DFT results

According to r2SCAN, tetragonal MgPd4Zn8 (space group I4/mmm, tetragonal) has a shear modulus of 36.8 GPa, a Young's modulus of 99.3 GPa, a Poisson ratio of 0.35, a density of 8.05 g/cm³, a hydrostatic bulk modulus of 110 GPa and a universal anisotropy index of 1.3.

According to r2SCAN, tetragonal TiTa2Sn (space group P4/mmm, tetragonal) has an energy of formation of -0.1 eV per atom.

According to r2SCAN, TiMo6 (space group R-3m) has an electrons per atom (filled shells, Ti 3d) of 2.8, a band centre from the Fermi level (filled shells, Ti 3d) of -1.80 eV, an electrons per atom (filled shells, Mo 4d) of 5.2 and a band centre from the Fermi level (filled shells, Mo 4d) of -2.59 eV.

At the r2SCAN level, CoNi5Pt6 (space group Immm) shows a states at the Fermi level of 0.91 per eV per atom.

At the r2SCAN level, Fe3Ni12Ru (space group P4/mmm) shows an electrons per atom (filled shells, Fe 3d) of 6.6, a band centre from the Fermi level (filled shells, Fe 3d) of -3.84 eV, an electrons per atom (filled shells, Ni 3d) of 8.8, a band centre from the Fermi level (filled shells, Ni 3d) of -2.52 eV, an electrons per atom (filled shells, Ru 4d) of 7.4 and a band centre from the Fermi level (filled shells, Ru 4d) of -3.41 eV.

At the r2SCAN level, Y4ScIr5 (space group P4/mmm) shows a unscreened plasma energy of free electrons of 5.31 eV, a least unscreened plasma energy over polarisations of 4.79 eV, a lowest plasmon of 11.63 eV, a plasmonic quality −ε1/ε2 at 633 nm of 0.91, a sunlight absorbed by an opaque piece of 36 % and a daylight through a 10 nm film of 45 %.

According to r2SCAN, tetragonal ordered SrIn0.5Ga3.5 (space group P-4m2, tetragonal) has a field gradient Vzz (Sr) of 1.86 ×10²¹ V/m², a field gradient's asymmetry (Sr) of 0.09, a quadrupole coupling size (Sr) of 13.7 MHz, a highest NQR line (Sr) of 2.28 MHz, a field gradient Vzz (In) of -9.79 ×10²¹ V/m² and a field gradient's asymmetry (In) of 0.00.

According to r2SCAN, monoclinic Cs3KTc2O8 (space group C2/m, monoclinic) has an energy above hull of 0.0 meV/atom, a cohesive energy of 4.59 eV/atom and a density of 4.20 g/cm³.

At the r2SCAN level, cubic ZrCuIn (space group F-43m, cubic) shows a shear modulus of 63.8 GPa, a Young's modulus of 160 GPa, a Poisson ratio of 0.26, a density of 7.51 g/cm³, a hydrostatic bulk modulus of 110 GPa and a universal anisotropy index of 0.03.

According to r2SCAN, Cr2FeZnN (space group P4/mmm) has a resistivity times mean free path along worst axis of 261 ×10⁻¹⁶ Ω m².

According to r2SCAN, Hf3Ta2Ga3 (space group P63/mcm) has a calculated band gap of 0.0 eV.

At the r2SCAN level, monoclinic Ni2Sn5 (space group C2/c, monoclinic) shows a volume of 21 Å³ per atom.

At the r2SCAN level, cubic FeCoRuGa (space group F-43m, cubic) shows a log moment slope with log volume of 0.54 and a hydrostatic bulk modulus of 211 GPa.

According to HSE06, orthorhombic Mg2Pt5Si (space group Pbam, orthorhombic) has a calculated band gap of 0.0 eV.

At the r²SCAN+rVV10 level, triclinic C26H20B2Cl2N4O4 (space group P-1, triclinic) shows an electrons per atom (filled shells, C 2p) of 2.8, a band centre from the valence band top (filled shells, C 2p) of -4.68 eV, an electrons per atom (filled shells, H 1s) of 0.6, a band centre from the valence band top (filled shells, H 1s) of -5.70 eV, an electrons per atom (filled shells, B 2p) of 1.3 and a band centre from the valence band top (filled shells, B 2p) of -4.32 eV.

At the r2SCAN level, tetragonal NbVRh6 (space group P4/mmm, tetragonal) shows a resistivity times mean free path along worst axis of 11.1 ×10⁻¹⁶ Ω m².

According to r2SCAN, hexagonal Zr3Cu4Sn2 (space group P-62m, hexagonal) has a resistivity times mean free path along worst axis of 53.1 ×10⁻¹⁶ Ω m².

At the r2SCAN level, tetragonal Li3La2AlSn4 (space group P-4m2, tetragonal) shows a mean Bader charge (Li) of 0.84 e, a mean Bader charge (La) of 1.44 e, a mean Bader charge (Al) of 0.97 e and a mean Bader charge (Sn) of -1.59 e.

According to r²SCAN+rVV10 shifted to the HSE06 gap, Rb2HgAuI6 (space group C2/m) has a calculated onset above band gap of 0.13 eV, an onset of direct absorption at 10 per μm of 0.80 eV, a direct absorption at 589 nm of 19 per μm and an efficiency of an ideal solar cell 0.5 μm thick by direct absorption of 13.1 %.

At the r²SCAN+rVV10 level, TlAgTeCl6 (space group P312) shows a hole mass (in the ab plane) of 3.9 m_e and a hole mass (along c) of 2.1 m_e.

At the r2SCAN level, Y2AuIn8 (space group P4/mmm) shows an absorption of a small sphere in water (400 to 700 nm) of 12 μm²/μm³ and an absorption of a small sphere in water (700 to 1350 nm) of 3.6 μm²/μm³.

According to r2SCAN, Mg4PtSn3 (space group P4/mmm) has an interband ε2 (3 eV) of 9.0 and an interband ε2 (5 eV) of 3.0.

At the r2SCAN level, Hf3P (space group P42/n) shows a states at the Fermi level of 0.54 per eV per atom.

According to r2SCAN, PdSe (space group R3m) has a nearest neighbours (Pd–Se) of 2.54 Å.

At the r2SCAN level, orthorhombic ScMgZn6 (space group Amm2, orthorhombic) shows a states at the Fermi level per eV per atom of its element (Sc 3d) of 1.20 and a states at the Fermi level per eV per atom of its element (Zn 3d) of 0.008.

According to r²SCAN+rVV10, triclinic AgSe6Br2 (space group P-1, triclinic) has an electrons per atom (filled shells, Ag 4d) of 9.7, a band centre from the Fermi level (filled shells, Ag 4d) of -3.82 eV, an electrons per atom (filled shells, Se 4p) of 4.0, an electrons per atom (filled shells, Br 4p) of 5.5 and a band centre from the Fermi level (filled shells, Br 4p) of -2.22 eV.

According to r²SCAN+rVV10, monoclinic K6Au2I3Cl (space group C2/m, monoclinic) has a nearest neighbours (K–Cl) of 3.20 Å, a nearest neighbours (K–Au) of 3.32 Å and a nearest neighbours (K–I) of 3.43 Å.

According to r²SCAN+rVV10, Li3La2PuSe6 (space group C2/m) has a nearest neighbours (Li–Se) of 2.82 Å, a nearest neighbours (Pu–Se) of 2.92 Å and a nearest neighbours (La–Se) of 2.99 Å.

At the r2SCAN level, rhombohedral Pd12Cu6Ge (space group R-3, rhombohedral) shows a resistivity times mean free path along worst axis of 20.6 ×10⁻¹⁶ Ω m².

According to r²SCAN + SOC, Ni8Ga2Al (space group Immm) has a magnetic anisotropy constant of 0.35 MJ/m³, a magnetic anisotropy energy of 0.035 meV per magnetic atom and a spin magnetisation of 0.18 T.

According to r2SCAN, tetragonal Hf4Fe5Al (space group P4/mmm, tetragonal) has a permittivity at 633 nm (ε1) of 4.9 and a permittivity at 633 nm (ε2) of 20.

At the r2SCAN level, orthorhombic ZrVCr (space group Imma, orthorhombic) shows an interband ε2 (0.5 eV) of 76, an interband ε2 (0.75 eV) of 46, an interband ε2 (1 eV) of 39, an interband ε2 (1.25 eV) of 42, an interband ε2 (1.5 eV) of 42 and an interband ε2 (2 eV) of 28.